DFT results

BaCoS2O8 [No. 12] by PBEsol => net magnetization 0.25 μB per atom
Cu2ZnIn2Se5 [No. 8] by r2SCAN+D3(BJ)-ATM => volume 23.9 Å³ per atom
CsNaCdSe2 [I-4m2] by PBEsol => elastic stiffness constant C13 12.15 GPa, elastic stiffness constant C33 29.90 GPa, elastic stiffness constant C44 8.82 GPa, νH 0.265, aggregate compressional wave velocity VP 2.810 km/s, polycrystalline transverse sound velocity 1.590 km/s
LiIn3Sb2Te2 [No. 115] by PBEsol (remark: without LO-TO splitting) => maximum zone-center phonon frequency (no LO-TO splitting) 332 cm^-1
VNbMoP3 [No. 146], biaxial ε∥ = +1.6%, (0001) plane by r²SCAN => volume 14.9 Å³ per atom
TeBr3 [No. 8], under 1 GPa pressure by r2SCAN+D3(BJ) (remark: without LO-TO splitting) => maximum zone-center phonon frequency (no LO-TO splitting) 229 cm^-1
La3TeS2 [No. 164] by PET-OMat-S (machine-learned potential) => elastic stiffness constant C44 52.81 GPa, νH 0.308, aggregate compressional wave velocity VP 4.237 km/s, polycrystalline transverse sound velocity 2.233 km/s, Debye temperature (elastic) 244.6 K
Sn3S2Se4 [No. 156] by rVV10 => heat of formation -0.36 eV per atom